Simulation summary

1. C2H5CdN3O5S (space group P-1): r²SCAN+rVV10 C45 -6.6 GPa, C46 -2.1 GPa, C56 -3.2 GPa
2. Y2NiGeO6 (space group P21/c): r²SCAN+U C11 304 GPa, C12 145 GPa, C13 128 GPa, C22 306 GPa, C23 144 GPa, C33 298 GPa
3. Y2Ni2Zn (space group C2/c): DFT-r2SCAN C44 25.4 GPa, C55 39.7 GPa, C66 30.4 GPa, C15 -11.3 GPa, C25 8.7 GPa, C35 0.7 GPa
4. L12 FePt3 (space group Pm-3m): DFT-r2SCAN C11 341 GPa, C12 205 GPa, C44 120 GPa
5. KInBr3 (space group P-3): r²SCAN+rVV10 C11 27.3 GPa, C12 11.6 GPa, C13 11.5 GPa, C33 29.3 GPa, C44 8.4 GPa, C14 2.6 GPa
6. Pt2Al3 (space group P-3m1): DFT-r2SCAN C11 271 GPa, C12 117 GPa, C13 108 GPa, C33 316 GPa, C44 88.8 GPa, C14 -9.6 GPa
7. BiMgAuTe3 (space group P21/m): r²SCAN+rVV10 C11 53.8 GPa, C12 29.0 GPa, C13 13.3 GPa, C22 72.1 GPa, C23 19.3 GPa, C33 70.2 GPa
8. KAgCO3 (space group Pcca): DFT-r2SCAN C44 7.5 GPa, C55 15.3 GPa, C66 16.8 GPa